* HF adsorbed on clean Ge(100)-p(2×2) with tilted dimers, 3.1 molecules nm⁻², 1.28 nm² supercell: r2SCAN+rVV10 (remark: from a provisional projection) mean ICOHP per F-Ge bond, added F with 1 Ge neighbors -6.80 eV, average covalent bond order ICOBI between F and Ge for newly added F bonded to 1 Ge 0.67